DFT results

Cl-decorated V_S near the interface between amorphous HfO2 and monolayer WS2, defect depth 1.5 Å from interface 1, host monolayer WS2 / HISS (remark: one site in one model; includes a wider rearrangement of the stack; its depth differs with its charge; not checked against measurements) / binding energy with respect to atomic Cl (positive = exothermic binding), q = -1 → -1 2.77 eV / binding energy with respect to atomic Cl (positive = exothermic binding), q = -2 → -2 3.58 eV / passivation energy relative to a free Cl atom (positive for binding), EF at the conduction-band edge of monolayer WS2 3.47 eV
V_O + Cl near the Al2O3/In0.5Ga0.5As(001) interface with cation termination, 0.1 Å inside In0.5Ga0.5As from interface 1, the cation-terminated top In0.5Ga0.5As (001) surface capped by Al2O3 / r2SCAN meta-GGA (remark: one site in one model; includes a wider rearrangement of the stack; its depth differs with its charge; not checked against measurements) / binding energy with respect to atomic Cl (positive = exothermic binding), q = 0 → 0 2.01 eV / binding energy with respect to atomic Cl (positive = exothermic binding), q = -1 → -1 4.70 eV
defect complex of an oxygen vacancy and an added chlorine atom near the a-HfO2/a-InGaZnO4 heterointerface, d_int = 5.7 Å (in a-HfO2, from interface #1) / r2SCAN meta-GGA (remark: one site in one model; a lower structure may be missing; the passivant doesn't stay bonded at the defect; includes a wider rearrangement of the stack; its depth differs with its charge; not checked against measurements) / binding energy Eb referenced to an isolated Cl atom, positive for a bound state, for the Fermi level at the valence band maximum of amorphous InGaZnO4 2.05 eV
an N dangling bond (backed by two Si) with added Cl near the interface of Si4O5N2 on Si(001), 4.5 Å into the amorphous Si4O5N2 from interface 2 / HSE06 hybrid DFT (remark: one site in one model; the site was built around H, so may be tight; a lower structure may be missing; not checked against measurements) / binding energy with respect to atomic Cl (positive = exothermic binding), q = 0 → 0 2.43 eV / Eb vs. free Cl atom (EF = EV of Si, positive if bound) 2.08 eV / dissociation energy to release a free Cl atom with the Fermi level at midgap of Si (positive if bound) 1.52 eV / chlorine binding energy referenced to the free atom for a Fermi level at the silicon conduction band edge (positive when bound) 0.96 eV
a Ga dangling bond (backed by three As) with added Cl near the interface of HfO2 on GaAs(110), 0.9 Å into the GaAs from interface 2, the lower (110) face of GaAs against HfO2 / r2SCAN meta-GGA (remark: one site in one model; the site was built around H, so may be tight; a lower structure may be missing; the passivant also bonds to other atoms; not checked against measurements) / binding energy with respect to atomic Cl (positive = exothermic binding), q = 0 → 0 3.77 eV / E_bind(Cl) (relative to the isolated atom, εF at the VBM of GaAs, positive if exothermic) 2.96 eV / energy released on binding a free Cl atom with the Fermi level in the middle of the GaAs band gap 3.39 eV / binding energy relative to an isolated Cl atom with the Fermi level at the conduction band minimum of GaAs (positive = bound) 3.77 eV
defect complex of an oxygen vacancy and an added chlorine atom near the a-La2O3/a-SiO2 heterointerface, d_int = 0.5 Å (in a-La2O3, from interface #1) / HSE06 hybrid DFT (remark: one site in one model; a nearby site is lower; a lower state of another sort isn't counted; a lower structure may be missing; not checked against measurements) / binding energy Eb referenced to an isolated Cl atom, positive for a bound state, for the Fermi level at the valence band maximum of amorphous La2O3 2.73 eV
regular Si–Si bond with an extra Cl near the interface of SiO2 on Si0.75Ge0.25(001) strained to the silicon lattice, 1.6 Å deep in Si0.75Ge0.25, measured from interface 1 / HSE06 hybrid DFT (remark: one site in one model; the passivant doesn't stay bonded at the defect; its depth differs with its charge; not checked against measurements) / binding energy relative to an isolated Cl atom with the Fermi level at the conduction band minimum of Si0.75Ge0.25 (positive = bound) 1.94 eV